First-principles data

Interstitial Li in baddeleyite-type hafnium dioxide (net spin moment: 0 μB for charge +1, 1 μB for charge 0) was studied in HISS (remark: one charge is never the lowest (negative U); the host also self-traps holes; such values missed their lab check), where its spectral width of the emission at T = 0 K (h⁺ capture, initial q = 0) equals 0.56 eV. The initial uptake of bis(cyclopentadienyl)ruthenium after the inhibitor butanal (100 Pa; a full layer wherever it stays) on bare TiN(100) surface versus an amorphous SiO2 surface with 4.1 OH per nm² (precursor pressure of 10 Pa) was studied in transition-state theory on optB88-vdW//r²SCAN+rVV10 (no better than guessing on published processes) (remark: r2SCAN+rVV10 missed its lab check on sticking probabilities; first steps on ideal surfaces, not a film's selectivity; one patch of a glass that a learned potential made; the limits are for a further step that takes 1 s or no time; the slab has a lower form; this approach missed its lab check on selectivity; uptake on TiN(100) is rough), where its lower limit of the base-10 logarithm of the rate of uptake on TiN(100) relative to that on SiO2 at 150 °C equals -33.7, its lower limit of the base-10 logarithm of the rate of uptake on TiN(100) relative to that on SiO2 at 250 °C equals -30.5, its lower limit of the base-10 logarithm of the rate of uptake on TiN(100) relative to that on SiO2 at 350 °C equals -28.2, its upper bound on log10(r_TiN(100)/r_SiO2) at 150 °C equals -22.0, its upper bound on log10(r_TiN(100)/r_SiO2) at 250 °C equals -18.6 and its upper bound on log10(r_TiN(100)/r_SiO2) at 350 °C equals -16.2. single Co atom on unsupported 1H-phase WS2 monolayer with a pore left by removing one W and its full shell of six S was studied in rev-vdW-DF2 on r²SCAN+rVV10 geometries (remark: the same calculation in r2SCAN+rVV10 missed its lab check; the empty opening is metastable), where its maximum binding energy over all sites, relative to the free atom (positive = bound) equals 6.10 eV and its energy at the most stable site relative to an adatom on the pristine sheet equals -3.59 eV. one N atom replacing one O atom in a-InGaZnO4 (oxygen site, original nearest neighbors: Zn 1.91 Å, In 2.09 Å, In 2.18 Å, In 2.27 Å) was studied in HSE06 (remark: a learned potential made the glass; not checked against measurements, and a related check on crystals missed; one site in one model), where its (+1/−1) level relative to the valence band maximum equals 1.16 eV. The reaction CoCl2* + NH3(g) → CoCl2(NH3)* at the added Co atom (originally bonded to 3 Co) on (0001) surface of cobalt with one adatom (1.31 nm² surface cell) was studied in RPBE//r²SCAN+rVV10 (remark: not checked against measurements; a state may be metastable), where its energy of reaction for ligand uptake equals -0.54 eV. Within r²SCAN+rVV10, the Ru/o-Hf0.5Zr0.5O2/Ru stack in short circuit ((111)-oriented Pca2_1 film, (0001)-oriented metal) (6 cation planes thick, ordered alloy, hcp Ru strained to fit the film, abrupt single-domain model, polarization counted from cubic fluorite, with 1/2 O added for each outermost cation at its top interface, polarized toward the top interface, at the interface that the polarization points toward) (remark: not checked against measurements) is found to have an areal density of O(film)–Ru(electrode) contacts of 15.5 per nm², a shortest contact distance between film O and electrode Ru atoms of 1.94 Å, a mean contact distance d(O_film–Ru_electrode) of 2.14 Å, an areal density of Hf(film)–Ru(electrode) contacts of 15.5 per nm², a shortest contact distance between film Hf and electrode Ru atoms of 3.01 Å and a mean contact distance d(Hf_film–Ru_electrode) of 3.54 Å. Within HSE06, Ag on Si's site in 3C-SiC (space group F-43m) is found to have a r_min(Ag–C), charge state q = -2 of 2.14 Å and a displacement of Ag from the lattice site in charge state -2 of 0.01 Å. Within r²SCAN+rVV10, tBuCOOH adsorbed on α-cristobalite SiO2(101) with 2.4 OSiMe3 and 2.4 OH per nm² (molecular adsorption, coverage 0.61 nm⁻²) (remark: one of several forms of this termination; at best metastable, as a reacted form is lower in r2SCAN+rVV10) is found to have a slab deformation energy of 0.11 eV, an adsorbate preparation energy of 0.03 eV, an interaction energy of the deformed adsorbate and surface of -0.87 eV and a nonlocal dispersion contribution to the adsorption energy of -0.37 eV. a substitutional magnesium impurity on a host site 2.2 Å below the stepped (211) face of iridium was studied in rev-vdW-DF2, where its Mg height above the topmost atoms of the clean surface equals -2.27 Å, its off-center displacement of Mg equals 0.03 Å, its d_min(Mg–Ir) equals 2.62 Å, its atoms-in-molecules (AIM) charge of magnesium equals 1.55 e and its largest host-lattice atomic displacement u_max equals 0.05 Å. Within r2SCAN, the O-Si pair (O_i–Si_Hf) in HZO (space group Pc) (ferroelectric orthorhombic phase with alternating (001) planes of Hf and Zr, q = +2, at the O site neighboring 2 Hf at 2.13–2.25 Å and 2 Zr at 2.13–2.26 Å) (remark: such values missed their lab check) is found to have an initial-state O 1s core-level binding energy shift relative to the pristine crystal for an atom 3.0 Å from the defect center of 0.80 eV, an oxygen 1s initial-state chemical shift in binding energy, referenced to the perfect lattice, for the atom with the 4th highest value among 4 distinct kinds lying 3.1 Å from the centre of the defect of 0.18 eV, an initial-state ΔBE(O 1s) w.r.t. perfect crystal (one atom at r = 3.1 Å from defect center, 3rd highest value of 4 site types at this r) of 0.34 eV, an initial-state O 1s core-level binding energy shift relative to the pristine crystal for an atom 3.1 Å from the defect center (2nd highest value among 4 inequivalent site types at that distance) of 0.94 eV, an oxygen 1s initial-state core-level shift (CLS) in binding energy with respect to the pristine crystal, for the one atom with the highest value among 4 inequivalent types 3.1 Å from the center of the defect of 3.06 eV and an initial-state O 1s core-level binding energy shift relative to the pristine crystal for an atom 4.6 Å from the defect center of 0.33 eV. Within PBEsol, Pd_i migration in diamond cubic silicon (path: the lowest for long-range travel, charge 0) is found to have a diffusion barrier of 0.22 eV. Within HSE06 on r²SCAN+rVV10 geometries, wurtzite GaN alloyed with In at 33.3% of the cation sites (biaxially strained (+3%) (0001) film, single Ga32In16N48 SQS, coherent polarization reversal through the layered hexagonal phase) is found to have a computed energy band gap (at the transition state) of 2.05 eV. (2,4-dimethylpentadienyl)(ethylcyclopentadienyl)ruthenium adsorbed on a full inhibitor layer of pyridine (bound by pyridine → pyridine*; 2.5 per nm²), less one molecule per cell, on bare Ru(0001) (1.57 nm² cell, gas at 10 Pa) was studied in transition-state theory on rev-vdW-DF2//r²SCAN+rVV10 (remark: not checked against measurements; with estimated vibrations), where its lg θeq for molecular adsorption at 250 °C, with no reactions considered equals -2.9. A surface Al atom (bonded to 3 O, and to N of the adsorbate; 0.3 Å above the adsorbate-free surface's top heavy atom) beside intact adsorbed SiH2(NHtBu)2 on Al2O3(0001) (α phase, clean surface) (surface concentration Γ = 0.73 nm⁻²) was studied in PBEsol ΔSCF on r²SCAN+rVV10 geometries (remark: its lab check passed, but had no case like this; partly dissociated, with a bond stretched by over 18%; a bond of the surface opens), where its Al 2p3/2 relative binding energy (substrate line set to zero) equals -0.71 eV. Within harmonic transition-state theory on RPBE//rev-vdW-DF2, the reaction Co(Cp)* → Co* + (Cp)* on Al/Co-terminated CoAl(110) (remark: may include the slab's own magnetism; a much lower path may exist; DFT didn't follow the whole path) is found to have a 200 °C forward rate constant, log10(k/s⁻¹) of -4.1, a 300 °C forward rate constant, log10(k/s⁻¹) of -1.2 and a 400 °C forward rate constant, log10(k/s⁻¹) of 0.8. Within CCSD(T)//ωB97X-D3(BJ), the gas-phase dissociation ZnFI → ZnI + F (remark: not checked against measurements) is found to have a BDE(0 K) of 5.21 eV. Within optB88-vdW//rev-vdW-DF2, the decomposition Pt(CH2CHCH2)* → Pt(CH2CHCH)* + H* over Si-terminated PtSi(011), indexed with b < a < c (remark: this method puts whole depositions too far uphill) is found to have a reaction energy E_rxn, non-interacting separate adsorbates of -0.07 eV. The reaction SiH3Cl → SiH3* + Cl* on clean p(2×2)-reconstructed Ge(100) surface with asymmetric dimers (1.28 nm² supercell) was studied in HSE06-D3(BJ)//r²SCAN+rVV10 (remark: not checked against measurements), where its reaction energy from the separated reactants to the adsorbed products equals -1.44 eV. An In atom (bonded to 5 O; 2.97 Å from the defect) at an O vacancy holding two H (charge +2; as one H on metal and a hydroxyl; the missing O was bonded to 3 In; nearest metals In at 2.0 Å, In at 2.2 Å, In at 2.2 Å, Ga at 3.0 Å and Zn at 3.1 Å) in amorphous In-Ga-Zn-O (In:Ga:Zn = 4:2:3) was studied in HSE06 on r²SCAN geometries (remark: such values missed their lab check, which had only other elements; a learned potential made the glass), where its C_Q(¹¹⁵In) equals 214 MHz. a vacuum-separated ZrO2 (100) slab containing 6 cation planes and constructed from the non-centrosymmetric orthorhombic structure (space group Pca2_1) (Sr-doped in the second cation plane, 1 Zr replaced and 1 O removed per 1×2 cell of 51 Å², no adsorbates, polar axis c) was studied in PBEsol on r²SCAN+rVV10 geometries (remark: not checked against measurements; includes a move of the O vacancy to the surface), where its solution energy with chemical potentials set by B1 SrO and m-ZrO2 equals 0.348 eV per Sr and its change in E_vac(dopant side) − E_vac(far side) due to doping equals -0.21 eV. the gas-phase dissociation iPrNH2 → CH3CH(CH2)NH2 + H (parent molecule: isopropylamine) was studied in B2GP-PLYP-D3(BJ)//ωB97X-D3(BJ) (remark: not checked against measurements), where its BDE(0 K) equals 4.24 eV. Within optB88-vdW//rev-vdW-DF2, *CH2C(C)NCHC → *CHC(C)NCHC + *H over Ni(111) (remark: not checked against measurements) is found to have a reaction energy E_rxn, non-interacting separate adsorbates of 0.12 eV. Within r²SCAN-D4//ωB97X-D3(BJ), gaseous SiI4 (name: silicon tetraiodide) (remark: not checked against measurements) is found to have an adiabatic ionization potential with rearrangement of the cation of 8.94 eV, an EA_vert of 1.05 eV, an adiabatic electron affinity (EA_a) of 1.96 eV and a negative-ion vertical detachment energy of 2.74 eV. Within B2GP-PLYP-D3(BJ)//ωB97X-D3(BJ), the gas-phase dissociation Ta(SiMe3)Cl4 → TaCl4 + SiMe3 (remark: not checked against measurements) is found to have a BDE(0 K) of 2.29 eV.